First-principles data

When CsCl-type AlPd is calculated with MS1 (remark: doubtful), the density of states within about 0.4 eV of the Fermi level is 0.330 states/eV per atom.
When niobium monosulfide (P3m1) is calculated with MS-B86bl, the density of states within about 0.4 eV of the Fermi level is 0.594 states/eV per atom.
We ran DFT (PBEsol) on Co2Al3Ga (Pn-3m) and found that its density of states within about 0.4 eV of the Fermi level is 0.602 states/eV per atom and its energy of mixing from CoAl2 and CoGa2 in the Fm-3m structure is -5.960 meV/atom.
When copper aluminate (I41/amd) is calculated with rev-vdW-DF2, the density of states within about 0.4 eV of the Fermi level is 0.494 states/eV per atom, the spin polarisation near the Fermi level is -67.71 % and the largest spin moment on one atom is 0.635 μB.
When Sr2Pd5AuGa2 (P4mm) is calculated with v2-sregTM, the density of states within about 0.4 eV of the Fermi level is 0.362 states/eV per atom.
When Al5CuNi6 (C2/m) is calculated with HSEsol+SOC, the density of states within about 0.4 eV of the Fermi level is 0.372 states/eV per atom.
When cadmium at the antimony position in a sheet of Cu2Sb2S5 (1 in 8) is calculated with HISS+SOC (remark: doubtful: the cells may differ in a second way, such as a distortion that only some of them made, so their differences needn't come from the stated change), the density of states within about 0.4 eV of the Fermi level is 0.312 states/eV per atom.
We ran DFT (PBEsol) on Au substituting for Ag in AgGa6Sn (P4/mmm) (1 in 4) and found that its density of states within about 0.4 eV of the Fermi level is 0.371 states/eV per atom.